Simulation summary

DFT-PBE gives TiZrPbSrO6 (space group F-43m) a density ρ of 6.550 g/cm³, an average nearest-neighbor distance of 2.166 Å, a lattice constant a of 8.130 Å and a mean distance between the lead site and the 12 closest atoms of 2.875 Å. DFT-PBE gives MnPd (space group P4/mmm) (on the lattice of NiMn) (remark: without LO-TO splitting) an ω_max(Γ) of 296 cm⁻¹. PBE+U gives a 2D sheet of NiCuO4 a WF of 8.00 eV. DFT (r2SCAN) predicts that LaBCO (space group Pmmm) (at 10 GPa) has a distance from oxygen to the furthest atom in its first coordination sphere of 1.942 Å and a change in cell volume of -6.630 %. DFT-PBEsol predicts that thortveitite-type magnesium diarsenate (space group C2/m) (-0.8% uniaxial strain along [100]) has a theoretical min. direct gap of 3.202 eV. PBE+D3(BJ) predicts that NbW3Se8 (space group Imm2) (-4.5% uniaxial strain along [001]) has an E_strained − E_unstrained of 25.29 meV atom⁻¹ and a σ_uniaxial (tensile > 0) of -9.067 GPa. PET-MAD-S 1.6 (machine-learned potential) predicts that TaWMoP3 (space group Amm2) has a ΔHf of -0.69 eV atom⁻¹. DFT-PBE predicts that Ta2NbN3 (space group P-6) has a lattice constant a of 5.235 Å, a c-axis length of 2.922 Å, a density ρ of 11.90 g/cm³ and an average nearest-neighbor distance of 2.090 Å. Tersoff (force field) predicts that ordered Si0.5Ge0.5 (space group Cm) (-0.8% biaxial strain in the (010) plane) has an E_strained − E_unstrained of 1.597 meV atom⁻¹ and an average in-plane normal stress (+ tensile, − compressive) of -1.535 GPa. DFT-PBE predicts that Al2CuRh (space group P2/m) has a vt (polycrystal) of 2.956 km s⁻¹ and a Debye temperature from elastic constants of 409.0 K. DFT-PBEsol predicts that ZnTe2O5 (space group Pbcn) has a ΔHf of -1.16 eV atom⁻¹. DFT (r2SCAN) predicts that Zr3Sr2BaO9 (space group P4/mmm) has a theoretical VBM–CBM gap of 3.79 eV. DFT (r2SCAN) predicts that SnCdSTe (space group P4/mmm) (at 4 GPa) has a lattice constant a of 4.194 Å, a c-axis length of 5.655 Å, a density ρ of 6.522 g/cm³, an average nearest-neighbor distance of 2.828 Å and a mean distance between the cadmium site and the 6 closest atoms of 2.920 Å. DFT-PBEsol gives Co4V4N (space group Imm2) a D(E) averaged from about 0.2 eV below to about 0.2 eV above EF of 1.168 states/eV per atom, a spin polarization around the Fermi energy of -9.65 % and a highest spin moment of any atom of 0.374 μB. hybrid DFT (HSE06) predicts that cesium hexachlororhenate(IV) (space group Fm-3m) has a highest spin moment of any atom of 2.626 μB. SCAN gives bcc elemental iron (+2.25% uniaxial strain along [110], other dimensions held) a net magnetization of 2.56 μB per atom. Measurements on unstrained Fe (Im-3m) find a saturation moment per atom of 2.2 μB (bulk). MACE-MPA-0 (machine-learned potential) gives ErAuAl (space group F-43m) an arithmetic mean of the Voigt and Reuss shear moduli of 19.14 GPa, a Young's modulus (Voigt–Reuss–Hill average) of 52.50 GPa, an elastic stiffness constant C11 of 94.38 GPa, an elastic stiffness constant C12 of 55.07 GPa, an elastic stiffness constant C44 of 18.80 GPa and a Poisson's ratio (Hill) of 0.372. DFT-PBEsol gives ditantalum pentoxide (space group Pmmn) (+1.5% uniaxial strain along [001]) a lattice constant a of 3.839 Å, a cell length b of 12.96 Å, a c-axis length of 3.925 Å, a density ρ of 7.514 g/cm³, an average nearest-neighbor distance of 1.902 Å and a shortest center-to-vertex distance in the Ta coordination polyhedron of 1.857 Å. As measured, unstrained Ta2O5 (phase not stated) has a density of 8.2 g/cm³ (given as specific gravity). DFT-PBEsol gives CuPt (space group Pm-3m) a ΔHf of -0.08 eV atom⁻¹. vdW-DF2 gives Pt6RhIr (space group P-6m2) (remark: doubtful: it includes the strain energy of another functional's geometry) a ΔHf of 0.26 eV atom⁻¹. MACE-MPA-0 (machine-learned potential) predicts that Sn2PbBaO6 (space group P4/mmm) (+0.8% uniaxial strain along [110]) has an atomic volume of 14.4 Å³/atom. DFT (LDA) predicts that a 2D sheet of molybdenum(IV) telluride has a ΔHf of -0.24 eV atom⁻¹. GLLB-SC predicts that CuPt-ordered In0.5Ga0.5P (+2% biaxial strain in the (0001) plane, other dimensions held) has a theoretical VBM–CBM gap of 1.00 eV. Measurements on unstrained In0.5Ga0.5P (CuPt-ordered, R3m) find a band gap of 1.8 eV (298 K, approximate, spontaneously ordered sample). DFT-PBEsol gives TiSi2NbC4 (space group P3m1) (-2.4% biaxial strain in the (0001) plane, other dimensions held) an average nearest-neighbor distance of 1.909 Å, a shortest center-to-vertex distance in the Nb coordination polyhedron of 2.023 Å and a distance from niobium to the furthest atom in its first coordination sphere of 2.117 Å.